When the etch step (*Si)SiI3 + H2O(g) → *SiH + SiI3(OH)(g) (H2O breaking the last Si-Si back bond) on Si(111), with one H on each top Si atom (1.15 nm² cell) is calculated with r2SCAN+rVV10, the ZPE correction to Ea (adsorbed state → TS) is -0.04 eV, the ZPE correction to ETS (referenced to the separated reactants) is -0.01 eV, the zero-point energy correction to the adsorption energy prior to reaction is 0.03 eV and the zero-point energy correction to the reaction energy from separated reactants to separated products is -0.01 eV.
We ran r2SCAN+rVV10 on the reaction SiCl2(g) + H* → SiHCl2* (insertion in a surface bond) at a surface Si atom on H-terminated Si0.5Ge0.5(001)-(2×1) at the in-plane lattice parameter of Si (−2.0% strain) (2.36 nm² cell) (remark: one random arrangement of the alloy) and found that its zero-point vibrational energy (ZPVE) correction to the barrier height, measured from the adsorbed state is -0.02 eV, its zero-point correction to ETS, with the separated reactants as the zero of energy is 0.00 eV, its ZPE correction to the adsorption energy of the unreacted adsorbed state is 0.01 eV and its difference in zero-point energy between the product and the separated reactants (product minus reactants) is 0.07 eV.
We ran r2SCAN+rVV10 on the reaction O-SiH3* + H2O → O-SiH2(OH)* + H2 (co-reactant's ligand exchange; following O-H* + SiH3(NiPr2) → O-SiH3* + HNiPr2; the grafted Si is bonded to one O of the surface) on α-cristobalite SiO2(101) with single silanols (one OH per surface Si) at 4.9 per nm² (1.63 nm² cell) and found that its zero-point vibrational energy (ZPVE) correction to the barrier height, measured from the adsorbed state is -0.10 eV, its zero-point correction to ETS, with the separated reactants as the zero of energy is 0.02 eV, its ZPE correction to the adsorption energy of the unreacted adsorbed state is 0.12 eV and its zero-point energy correction to the reaction energy from the separated reactants to the separated products is -0.09 eV.